{"compound": "elementary step NH2* + O* → NH* + OH* on Al/Sc-terminated Al3Sc(111)", "method": "r2SCAN+rVV10//rev-vdW-DF2", "remark": "not checked against measurements", "reaction energy (each species adsorbed separately) [eV]": 0.52}
{"compound": "MoO(OH)Cl2* → MoOCl2* + OH* on Mo(321)", "method": "RPBE//rev-vdW-DF2", "remark": "this method puts whole depositions too far uphill", "reaction energy (each species adsorbed separately) [eV]": -0.51}
{"compound": "*C2H5 + *O → *C2H4 + *OH on W(110)", "method": "optB88-vdW//rev-vdW-DF2", "remark": "not checked against measurements", "reaction energy (each species adsorbed separately) [eV]": 0.68}
{"compound": "(3 NH2 + 1 NH3) per 4 top Al atoms on AlN(0001)", "system": "reaction Ru(acac)2(CO)2 → Ru(acac)2(CO)* + CO (Ru(acac)2(CO)2 = bis(acetylacetonato)dicarbonylruthenium), 1.00 nm² surface unit cell", "method": "ωB97M-V//r2SCAN+rVV10", "remark": "not checked against measurements; the polar slab has an unscreened field", "reaction energy (from the separated reactants to the adsorbed products) [eV]": -0.47, "reaction energy (from the separated reactants to the separated products) [eV]": -0.22, "desorption energy of the gaseous product [eV]": 0.25}
{"compound": "amorphous HfO2 with 6.7 OH per 100 Å² of surface", "system": "reaction O-H* + HfCp(NMe2)3 → O-Hf(C5H5)(NMe2)2* + HNMe2 (HfCp(NMe2)3 = (cyclopentadienyl)tris(dimethylamido)hafnium) at a full inhibitor layer of trichloro(propyl)silane (bound by Si(nPr)Cl3 + H* → SiC3H7Cl2* + HCl; 2.5 per nm²), less one molecule per cell,, 1.19 nm² surface unit cell", "method": "optB88-vdW//r2SCAN+rVV10", "remark": "not checked against measurements; a surface atom is drawn up, over an unknown barrier; one patch of a glass that a learned potential made", "reaction energy (from the separated reactants to the adsorbed products) [eV]": -1.01, "reaction energy (from the separated reactants to the separated products) [eV]": -0.43}
{"compound": "the reaction Co(iPr-amd)2* → Co(CH3CH(CH3)NC(CH3)NC(CH3)CH3)(iPr-amd)* + H* on Co/Si-terminated CoSi(100)", "system": "iPr-amd: N,N'-diisopropylacetamidinate", "method": "rev-vdW-DF2", "remark": "this method puts whole depositions too far uphill; close to its periodic image, so may depend on the cell's size", "reaction energy (each species adsorbed separately) [eV]": 0.41}
{"compound": "Al(CH3)3* + RuOF4* → Al(CH3)3F* + RuOF3* on Ru(0001)", "method": "RPBE//rev-vdW-DF2", "remark": "this method puts whole depositions too far uphill; a bond is so stretched that an adsorbate may be little more than its pieces; a pose with a barely broken bond is lower", "reaction energy (each species adsorbed separately) [eV]": -2.03}
{"compound": "Si0.5Ge0.5(100)-(2×1) with its dimer atoms each bearing one Cl", "system": "etch step (*Ge)(*Si)SiCl2 → the surface without it + SiCl2(g) (SiCl2 leaving; once the site has reacted with 1 Cl2), surface unit cell of 1.22 nm²", "method": "RPBE//r2SCAN+rVV10", "remark": "r2SCAN+rVV10 missed its lab check on desorption; includes the strain of a crowded layer; one random arrangement of the alloy", "reaction energy (to the separated products) [eV]": 0.08, "desorption energy of the gaseous product [eV]": -0.21}
{"compound": "clean Cu(111) surface", "system": "reaction [C5H7O2]* + Hf(NMe2)4 → NMe2* + [C5H7O2]Hf(NMe2)3* (Hf(NMe2)4 = tetrakis(dimethylamido)hafnium) at a full inhibitor layer of acetylacetone (enol) (bound by Hacac → C5H7O2* + ½ H2; 2.7 per nm²), 1.48 nm² surface unit cell", "method": "r2SCAN+rVV10", "remark": "not checked against measurements; a product has no bond to the surface, and might desorb", "reaction energy (from the separated reactants to the adsorbed products) [eV]": -1.71}
{"compound": "Si(001)-2×1 surface with a single subsurface C atom beneath the reactive site, otherwise clean", "system": "reaction SiH2Cl* → SiH2* + Cl* (decomposition of an adsorbed fragment; the group's Cl moves to a surface Si atom that is two bonds from its site, and its Si atom bonds to a surface Si atom that is two bonds from its site) at the two atoms of one dimer (Si-SiH2Cl and Si-Cl), surface cell area 2.36 nm²", "method": "rev-vdW-DF2//r2SCAN+rVV10", "remark": "not checked against measurements; a state with two lone dangling bonds may have a lower, spin-polarized form; other bonds change too", "reaction energy [eV]": 0.29}
{"compound": "elementary step SiFI3* + * → SiI3* + F* on Mo3Si(110) with Si termination", "method": "rev-vdW-DF2", "remark": "not checked against measurements", "reaction energy (each species adsorbed separately) [eV]": -0.02}
{"compound": "amorphous SiO2 with 4.1 OH per 100 Å² of surface", "system": "reaction O-H* + MoO2Cl2 → O-MoO2Cl* + HCl at a full inhibitor layer of butyltrihydroxysilane (bound by Si(nBu)(OH)3 + H* → SiC4H11O2* + H2O; 2.8 per nm²), 1.45 nm² surface unit cell", "method": "ωB97M-V//r2SCAN+rVV10", "remark": "not checked against measurements; one patch of a glass that a learned potential made; the slab has a lower form", "reaction energy (from the separated reactants to the adsorbed products) [eV]": 0.09}
{"compound": "dissociation of adsorbed C2H2 into CHC* and H* on Si-terminated C54 TiSi2(111)", "method": "rev-vdW-DF2", "remark": "not checked against measurements", "reaction energy (each species adsorbed separately) [eV]": 0.58}
{"compound": "β-Si3N4(0001) with 6.0 NH2 and 6.0 NH per nm²", "system": "etch step (*N)2Si(OH)2 + H2O(g) → (*N)Si(OH)3 + *NH (H2O breaking the Si-N back bond; once the site has reacted with 1 H2O; the site also has a dative bond to *NH2), 1.50 nm² cell", "method": "r2SCAN+rVV10", "remark": "not checked against measurements; other bonds change too", "reaction energy (from the separated reactants to the product) [eV]": -1.44, "reaction energy (from the separated reactants to the product, at the best site found) [eV]": -1.68}
{"compound": "the reaction HCOOH* → HCO* + OH* on Rh(111)", "method": "r2SCAN+rVV10//rev-vdW-DF2", "remark": "not checked against measurements; the slab's lower magnetic state isn't used", "reaction energy (each species adsorbed separately) [eV]": -0.22}
{"compound": "Si2H6(a) + Br(a) → SiH3SiH2(a) + HBr(a) on NbSi2(10-12) (Si-terminated)", "method": "r2SCAN+rVV10//rev-vdW-DF2", "remark": "not checked against measurements", "reaction energy (each species adsorbed separately) [eV]": 0.75}
{"compound": "Al(C2H5)2Cl* → Al(C2H5)2* + Cl* on the Al-terminated θ-CuAl2(001) surface", "method": "optB88-vdW//rev-vdW-DF2", "remark": "this method puts whole depositions too far uphill", "reaction energy (each species adsorbed separately) [eV]": 0.37}
{"compound": "CHOH* dissociation to CH* + OH* on CoSi2(111)-Si", "method": "rev-vdW-DF2", "remark": "not checked against measurements", "reaction energy (each species adsorbed separately) [eV]": -0.37}
{"compound": "SiCl2N(CH3)2* → N(CH3)2* + SiCl2* on Ru/Si-terminated RuSi(110) with the CsCl structure", "method": "r2SCAN+rVV10//rev-vdW-DF2", "remark": "not checked against measurements", "reaction energy (each species adsorbed separately) [eV]": 0.83}
{"compound": "the reaction CCH2CH2CCCHCHC* → CCH2CH2C* + CCHCHC* on Ir(111)", "method": "RPBE//rev-vdW-DF2", "remark": "not checked against measurements", "reaction energy (each species adsorbed separately) [eV]": -0.23}
{"compound": "AlClI3(ads) → AlClI2(ads) + I(ads) on Al-terminated γ-TiAl(110)", "method": "optB88-vdW//rev-vdW-DF2", "remark": "this method puts whole depositions too far uphill; a bond is so stretched that an adsorbate may be little more than its pieces", "reaction energy (each species adsorbed separately) [eV]": -0.68}
{"compound": "surface reaction SiCl2* → SiCl* + Cl* on the Si-terminated MnP-type RhSi(011) surface (axes b < a < c)", "method": "rev-vdW-DF2", "remark": "not checked against measurements", "reaction energy (each species adsorbed separately) [eV]": -0.04}
{"compound": "the reaction TaH3Cp2* → TaH2Cp2* + H* on Si-terminated TaSi2(10-12)", "method": "RPBE//rev-vdW-DF2", "remark": "this method puts whole depositions too far uphill", "reaction energy (each species adsorbed separately) [eV]": -0.78}
{"compound": "SiF3N(CH3)2* → N(CH3)2* + SiF3* on the Si-terminated (10-11) surface of hexagonal MoSi2", "method": "RPBE//rev-vdW-DF2", "remark": "not checked against measurements", "reaction energy (each species adsorbed separately) [eV]": -0.13}